First-principles data

Q: What does DD-r²SCAN give for the point defect B<sub>Hf</sub> in baddeleyite-type hafnium(IV) oxide (global-minimum configuration found for each charge state) (remark: the supercell may bias an open shell's anisotropy; not checked against measurements)?
A: The strain derivative of the formation energy in charge state 0 under tensile biaxial strain in the (001) plane is 22 meV/% and the slope of defect formation energy vs. axial tensile strain, uniaxial stress in the [100] direction, q = 0 is -29 meV/%.